At the r²SCAN+U (on a learned potential's structures, which DFT didn't relax again where its forces were small, with any size correction from that potential's own relaxations) level, LiCrC2O6 (R-3) (ion: Li, by: vacancy, directions: 1) shows a Li vacancy migration barrier along the lowest-energy path of 1.98 eV.